When a Bi dopant on a Ge site (Bi_Ge) (7-fold site) in Pt3Ge2 [Cmcm, #63] (Bi doping level: 25%) is calculated with PBEsol, the density of states within about 0.4 eV of the Fermi level is 0.372 states/eV per atom.
We ran HSE06 on a neutral Ge antisite on the Sn site (Ge_Sn) (next to 3 S and 3 Se) in a sheet of Sn2GeS2Se4 (27-site supercell) (remark: doubtful) and found that its electron affinity is 5.10 eV.